DFT results

the gas-phase dissociative electron attachment e⁻ + WOI2 → WI2⁻ + O | ωB97M-V//ωB97X-D3(BJ) (remark: not checked against measurements) | thermochemical threshold at 0 K: 5.19 eV
the gas-phase dissociative electron attachment e⁻ + SnCl2(thf) → SnCl(thf)⁻ (as loosely held pieces) + Cl, thf: tetrahydrofuran | PBE0-D3(BJ)//ωB97X-D3(BJ) (remark: not checked against measurements) | thermochemical threshold at 0 K: 3.05 eV
gas-phase dissociative electron attachment e⁻ + GaMe2(vinyl) → GaMe2⁻ + C2H3 | PBE0-D3(BJ)//ωB97X-D3(BJ) (remark: not checked against measurements) | thermochemical threshold at 0 K: 2.61 eV
gas-phase dissociative electron attachment e⁻ + Mo(NtBu)2H → Mo(NtBu)H⁻ + NtBu | B2GP-PLYP-D3(BJ)//ωB97X-D3(BJ) (remark: not checked against measurements; a ground state's spin is unsure; spin-contaminated) | thermochemical threshold at 0 K: 4.58 eV
dissociative ionization of gaseous SnH$_2$Br into SnH$_2$ + Br⁺ + 2 e⁻ by electron impact | CCSD(T)//ωB97X-D3(BJ) (remark: not checked against measurements) | thermochemical threshold at 0 K: 13.92 eV
gas-phase dissociative electron attachment e⁻ + SiCpCl3 → SiCl3 + Cp⁻ | B2GP-PLYP-D3(BJ)//ωB97X-D3(BJ) (remark: not checked against measurements) | thermochemical threshold at 0 K: 1.40 eV
SiF$_2$Cl⁺ formation from gas-phase SiHF$_2$Cl (e⁻ + SiHF$_2$Cl → SiF$_2$Cl⁺ + H + 2e⁻) | ωB97M-V//ωB97X-D3(BJ) (remark: not checked against measurements) | thermochemical threshold at 0 K: 12.60 eV
gas-phase dissociative ionization e⁻ + NbEtF4 → NbF4⁺ + C2H5 + 2 e⁻ | B2GP-PLYP-D3(BJ)//ωB97X-D3(BJ) (remark: not checked against measurements) | thermochemical threshold at 0 K: 10.40 eV
MoCl$_4$⁺ formation from gas-phase MoFCl$_4$ (e⁻ + MoFCl$_4$ → MoCl$_4$⁺ + F + 2e⁻) | r2SCAN-D4//ωB97X-D3(BJ) (remark: not checked against measurements) | thermochemical threshold at 0 K: 12.20 eV
gas-phase dissociative electron attachment e⁻ + GeMe3(NMe2) → GeMe2(NMe2)⁻ + CH3 | B2GP-PLYP-D3(BJ)//ωB97X-D3(BJ) (remark: not checked against measurements) | thermochemical threshold at 0 K: 2.00 eV
gas-phase ion-pair formation e⁻ + RhMe(CO)4 → RhMe(CO)3⁻ + CO⁺ + e⁻ | PBE0-D3(BJ)//ωB97X-D3(BJ) (remark: not checked against measurements) | thermochemical threshold at 0 K: 13.52 eV
gas-phase dissociative electron attachment e⁻ + SnMe2(OH)2 → SnMe2(OH) + OH⁻ | CCSD(T)//ωB97X-D3(BJ) (remark: not checked against measurements) | thermochemical threshold at 0 K: 2.37 eV